Simulation summary

crystal, space group, system, method, hole effective mass (harmonic mean over directions) [m0]
WSSe, P-3m1, "sheet, 2 layers", r²SCAN+D3(BJ), 0.782